Simulation summary

We ran r²SCAN+U on FeO (C2/c) and found that its shear modulus μ is 62 GPa and its elastic modulus (E) is 166 GPa. As measured, FeO (cubic, Fm-3m) has a shear modulus of 46.8 GPa (single crystal, isotropic average, zero-pressure intercept of linear fit below 4.7 GPa, GHz ultrasonic interferometry).

We ran DFT (r2SCAN) on AlBN2 (I-42d) and found that its shear modulus μ is 191 GPa and its elastic modulus (E) is 466 GPa.

When Os5ScTa3Zr (R3m) is calculated with DFT (r2SCAN), the shear modulus μ is 102 GPa and the elastic modulus (E) is 270 GPa.

When O4RuSi (I41md) is calculated with DFT (r2SCAN), the shear modulus μ is 155 GPa and the elastic modulus (E) is 394 GPa.